Calculated properties

When the reaction BH2N(C(CH3)(NCH3))(CH3)* → Me-amd* + BH2* on Ru(10-11) (Me-amd: N,N'-dimethylacetamidinate) is calculated with rev-vdW-DF2 (remark: this method missed its lab check), the activation barrier from the adsorbed reactant is 1.13 eV and the energy of the transition state relative to the gas-phase reactant is -2.66 eV.
We ran r2SCAN+rVV10//rev-vdW-DF2 on the reaction Co(iPr-dad)* → Co(CH3CH(CH3)NCHCHNC(CH3)CH3)* + H* on Al/Co-terminated CoAl(110) (iPr-dad: 1,4-diisopropyl-1,4-diazabutadiene) (remark: the same calculation in rev-vdW-DF2 missed its lab check; the energy of spin polarization is rev-vdW-DF2's; the slab's lower magnetic state isn't used) and found that its activation barrier from the adsorbed reactant is 0.09 eV.